a bilayer of GaSe-type Ga2SSe (S-Ga-Ga-Se from the bottom) on ZrS2 midway between AbC AbbA and AbC BccB stacking (sites lettered from the bottom, anions in capitals, strained to a common lattice) was studied in optB86b-vdW (remark: not checked against measurements), where its electrostatic potential of the top vacuum region relative to the bottom one equals 310.4 mV. Within PBEsol on HSE06 geometries, La on Hf's site next to Nb on Hf's site in monoclinic HfO2 (space group P21/c) (charge +1, spin 1/2, about C1 symmetry, nucleus: Nb with 7 O at 1.87 to 2.27 Å, part of the defect, 4.62 Å from the atom with the most spin) (remark: transition-metal guests' couplings missed their lab check) is found to have a ⁹³Nb Fermi contact hyperfine coupling a_iso of -0.49 MHz and an anisotropic hyperfine constant b of ⁹³Nb (A∥ = a + 2b) of 0.17 MHz. Within r2SCAN+rVV10, the etch step *GaF + HF(g) → *GaF-F + H (on 1 N) (HF splitting its H-F bond) on F-covered GaN(0001) having three F atoms for each four uppermost Ga (at a site where one Ga atom starts bonded to F at 1.77, N at 1.95, N at 1.97, N at 1.97 Å, 1.05 nm² cell) (remark: the polar slab has an unscreened field; the saddle covers only a later part of the step) is found to have a QTAIM charge of the reacting N atom in the transition state of -1.68 e, a QTAIM charge of the reacting Ga atom in the transition state of 1.81 e, a QTAIM charge of the reacting F atom in the transition state of -0.71 e and a QTAIM charge of the reacting H atom in the transition state of 0.60 e. Within r2SCAN+rVV10, (Y, F)-codoped Pbcn Hf0.5Zr0.5O2 with 3.12% of the cations replaced by Y and 1.56% of the anions by F (stress-free, one quasi-random Zr16Hf15YO63F cell) is found to have an effective coordination of Y atoms of 5.9, an average bond distance of Y to its bonded neighbors of 2.222 Å, an effective coordination of Hf atoms of 5.8, an average bond distance of Hf to its bonded neighbors of 2.081 Å, an effective coordination of Zr atoms of 5.8 and an average bond distance of Zr to its bonded neighbors of 2.095 Å.